Calculated properties

According to PBEsol on HSE06 geometries, a substitutional nitrogen impurity at the oxygen site adjacent to a substitutional nitrogen impurity at the oxygen site in monoclinic hafnium(IV) oxide (charge +1, spin 1/2, on the O site with 3 Hf at a mean 2.08 Å and the O site with 3 Hf at a mean 2.08 Å, about C1 symmetry, nucleus: N with 1 N at 1.36 Å and 2 Hf at 2.10 to 2.19 Å, part of the defect and with the most spin) has an isotropic hyperfine parameter A_iso of ¹⁴N of 15.3 MHz, an axial part b of the ¹⁴N hyperfine interaction (A∥ = a_iso + 2b) of 26.4 MHz, a ¹⁴N nuclear quadrupole coupling constant of -4.21 MHz and a net spin within the atom's Voronoi cell of 0.537 electrons. According to DFT-r2SCAN, the oxygen vacancy adjacent to the lanthanum vacancy in hexagonal lanthanum sesquioxide (P3̄m1, #164) (charge state -1, at the O site coordinated by 4 La at 2.37–2.45 Å) (remark: such values missed their lab check) has an O 1s E_B(defective) − E_B(pristine) in the initial-state picture for an atom 4.2 Å from the defect centre of -0.40 eV. According to HISS, hydrogen in an interstitial position adjacent to a substitutional gallium impurity at the silicon site in alpha-quartz silicon(IV) oxide (M_tot = 1 μ_B at q = -1, M_tot = 0 μ_B at q = -2, metastable state at q = -1) (remark: one charge is never the lowest (negative U); the pair isn't bound at some charges; this method missed its lab check) has a (1-/2-) level relative to the valence band maximum of 6.55 eV and a (1-/2-) level's depth below the conduction band minimum of 2.42 eV. At the PBEsol ΔSCF on r2SCAN+rVV10 geometries level, a Cl atom (bonded to Si of the surface) of reacted SiHCl3 (split into Cl2HSi (on Si) and Cl (on Si)) on Si(100)-p(2×2) (clean, buckled dimers) (adsorption density 0.85 nm⁻²) (remark: not checked against measurements; other products may be lower) shows a Cl 2p3/2 core-level shift with respect to Si-bound Cl in gaseous SiHCl₃ of -2.60 eV.